Simulation summary

compound, space group, system, theory, remark, result, experiment
tetragonal ErZrFe2Zn, "P42/mnm, #136", -, DFT-PBE, -, lattice constant a 6.758 Å; lattice constant c 7.712 Å, -
rhombohedral CdZnTe2, "R3m, #160", (0001)-plane biaxial strain: -1%, DFT (LDA), -, mean electron effective mass 0.07 m_e, -
bismuth telluride (Bi2Te3), -, nanosheet, PBE+D4, -, ionization energy 5.37 eV, -
spinel CdIn2Se4, Fd-3m, -, DFT-PBE, -, longitudinal speed of sound in a polycrystal 3.601 km/s; transverse speed of sound in a polycrystal 1.702 km/s; elastic Debye temperature 188.4 K, -
cubic CuFCl, "F-43m, #216", -, DFT-PBE, -, volume 14.8 Å³/atom, -
hexagonal aluminum antimonide (AlSb), "P63/mmc, #194", -, PBE+D4, -, formation energy 0.03 eV/atom, "AlSb (cubic, F-43m): formation enthalpy = -50.2 kJ/mol (298 K)"
trigonal GeSi5C5Sn, "P3m1, #156", -, rev-vdW-DF2, -, lattice constant a 3.090 Å; lattice constant c 18.86 Å; density 4.170 g/cm³; mean distance to the nearest neighbour 1.970 Å; shortest distance from Ge to its first shell of neighbours 2.504 Å; longest distance from Ge to its first shell of neighbours 2.504 Å, -
rhombohedral MgZnTe2, "R3m, #160", -, DFT-PBEsol, without LO-TO splitting, highest zone-center phonon frequency 265 cm-1, -
orthorhombic HfV2O6, "C222, #21", -, DFT-PBE, -, net magnetic moment 0.22 μB/atom, -
Sn3SSe5, R3, "+1.5% biaxial strain in the (0001) plane, other dimensions held", LAK, -, mean electron effective mass 0.33 m_e, -
trigonal VSnS4, "P3m1, #156", (0001)-plane biaxial strain: +0.5%, DFT (LDA), -, net magnetic moment 0.17 μB/atom, -
Ca2NCl, P-3m1, -, SevenNet-0 (machine-learned potential), -, formation energy -1.58 eV/atom, -